Calculated properties

According to B2GP-PLYP-D3(BJ)//ωB97X-D3(BJ), the gas-phase dissociation F2 → F + F (parent molecule: fluorine) (remark: not checked against measurements) has a bond dissociation energy at 0 K of 1.33 eV.

At the ωB97M-V//ωB97X-D3(BJ) level, the reaction CF₃NO(g) → CF₃(g) + NO(g) (parent molecule: trifluoronitrosomethane) (remark: not checked against measurements) shows a bond dissociation energy at 0 K of 1.74 eV.

At the ωB97M-V//ωB97X-D3(BJ) level, the gas-phase bond fission of MoBr₂(CO)₄ yielding MoBr(CO)₄ + Br (remark: not checked against measurements) shows a bond dissociation energy at 0 K of 2.65 eV.

At the B2GP-PLYP-D3(BJ)//ωB97X-D3(BJ) level, the gas-phase dissociation TaCl5(NMe3) → TaCl4(NMe3) + Cl (remark: not checked against measurements) shows a bond dissociation energy at 0 K of 3.60 eV.

According to r2SCAN-D4//ωB97X-D3(BJ), the gas-phase bond fission of SiF₂Cl yielding SiF₂ + Cl (remark: not checked against measurements) has a bond dissociation energy at 0 K of 2.99 eV.

At the B2GP-PLYP-D3(BJ)//ωB97X-D3(BJ) level, the gas-phase dissociation Ni(OH)(Me-amd) → Ni(Me-amd) + OH (Me-amd: N,N'-dimethylacetamidinato) (remark: not checked against measurements) shows a bond dissociation energy at 0 K of 3.43 eV.

According to ωB97M-V//ωB97X-D3(BJ), the gas-phase dissociation Hf(MeCp)Me(OMe) → Hf(MeCp)Me + OCH3 (remark: not checked against measurements; spin-contaminated) has a bond dissociation energy at 0 K of 5.16 eV.

At the B2GP-PLYP-D3(BJ)//ωB97X-D3(BJ) level, the gas-phase dissociation CF2BrI → CFBrI + F (remark: not checked against measurements) shows a bond dissociation energy at 0 K of 4.67 eV.

At the PBE0-D3(BJ)//ωB97X-D3(BJ) level, the gas-phase dissociation iPr-fmd → CH3CHNCHNCH(CH3)2 + CH3 (parent molecule: the neutral radical of the N,N'-diisopropylformamidinato ligand) (remark: not checked against measurements) shows a bond dissociation energy at 0 K of 1.22 eV.

At the CCSD(T)//ωB97X-D3(BJ) level, the gas-phase dissociation GeCl → Ge + Cl (remark: not checked against measurements; an atom's spin-orbit lowering may be too small) shows a bond dissociation energy at 0 K of 3.97 eV.

At the B2GP-PLYP-D3(BJ)//ωB97X-D3(BJ) level, the gas-phase dissociation MoO(Me-amd) → Mo(Me-amd) + O (Me-amd: N,N'-dimethylacetamidinato) (remark: not checked against measurements) shows a bond dissociation energy at 0 K of 7.39 eV.

At the PBE0-D3(BJ)//ωB97X-D3(BJ) level, the gas-phase dissociation Ni(C2Me2)(CO)3 → Ni(C2Me2)(CO)2 + CO (C2Me2: 2-butyne) (remark: not checked against measurements) shows a bond dissociation energy at 0 K of 0.43 eV.

According to CCSD(T)//ωB97X-D3(BJ), the gas-phase dissociation InH(OH) → In(OH) + H (remark: not checked against measurements) has a bond dissociation energy at 0 K of 0.81 eV.

At the ωB97M-V//ωB97X-D3(BJ) level, the gas-phase dissociation GeMe2(NH2) → GeMe(NH2) + CH3 (remark: not checked against measurements) shows a bond dissociation energy at 0 K of 1.44 eV.

According to ωB97M-V//ωB97X-D3(BJ), the gas-phase dissociation TiMeCl2 → TiMeCl + Cl (remark: not checked against measurements) has a bond dissociation energy at 0 K of 4.73 eV.

At the CCSD(T)//ωB97X-D3(BJ) level, bond scission in a free Mn(CO) molecule yielding Mn and CO (remark: not checked against measurements) shows a bond dissociation energy at 0 K of 0.01 eV.